Calculated properties

DFT-PBE predicts that cubic GeTi (space group #216) has a computed bandgap of 0.25 eV.
SevenNet-l3i5 (machine-learned potential) gives ZrSnS4 (space group P-4m2) a volume per atom of 21.9 Å³ per atom.
DFT-PBEsol gives IrCo2NiAl4 (space group Pmm2) a total magnetic moment per atom of 0.04 Bohr magnetons per atom.
DFT-PBEsol gives MgBe4SSe4 (space group Imm2) a B$_{0}$ of 74 GPa.
PBE+rVV10L gives orthorhombic CeNiSi$_{2}$ (space group #63) (-3% equibiaxial strain in (001), other strain components zero) a density of states within about 0.2 eV of the Fermi energy of 0.945 states/eV per atom.
DFT-PBE predicts that orthorhombic AuNaO (space group #62) (8 GPa) has a volume per atom of 13.7 Å³ per atom.
PBE+D3 predicts that trigonal Mg$_{2}$STe (space group #156) (remark: doubtful: it includes the strain energy of another functional's geometry) has a formation energy per atom of -1.13 eV per atom.
MACE-MPA-0 (machine-learned potential) predicts that Zn2SnSiO6 (space group R3) has a volume per atom of 10.6 Å³ per atom.
DFT (r2SCAN) predicts that rhombohedral AlMo$_{3}$Nb$_{3}$Pt (space group #146) (uniaxially strained by +2% along [0001], zero transverse strain) has a density of states within about 0.2 eV of the Fermi energy of 1.248 states/eV per atom.
DFT (r2SCAN) gives zinc-blende GaAs (space group F-43m) (+2% uniaxial strain along [111], other dimensions held) a computed E$_{g}$^dir of 0.737 eV. Experiment gives unstrained GaAs (F-43m) a band gap of 1.43 eV (bulk).
DFT-PBE gives KLa2TaO6 (space group P21/c) (remark: doubtful: it includes the strain energy of another functional's geometry) a formation energy per atom of -3.02 eV per atom.
r2SCAN+rVV10 gives SnSiTe (space group P4/nmm) (+2.4% biaxial strain in the (001) plane, other dimensions held) (remark: doubtful) an E$_{strain}$ of 13.28 meV/atom.